PBEsol predicts that a Hg_Ga center in Al₄Ga₂AuLa [P4/mmm, tetragonal] (1-in-8 replacement) has a density of states within about 0.4 eV of the Fermi level of 0.256 states/eV per atom. HSE06 predicts that V substituting for Ti in MoSi2-type Ti2Pd [I4/mmm] (5.56% V) (remark: doubtful: the average over energy may be far from the value at the Fermi level itself, and can even change the other way) has a density of states within about 0.4 eV of the Fermi level of 0.509 states/eV per atom.